First-principles data

Task: estimate the r²SCAN result for ordered In$_{0.5}$Ga$_{1.5}$Al$_2$NP$_3$ [Cm] (shear strain of +2.4% between the [100] and [010] directions).
Answer: strain energy per atom 1.344 meV per atom and shear stress component 0.952 GPa

Q: What does r²SCAN give for Tl$_2$VSCl$_5$ [I4mm] (+1% biaxial strain parallel to (001))?
A: The strain energy per atom is 0.262 meV per atom and the mean biaxial stress (tension positive) is 0.232 GPa.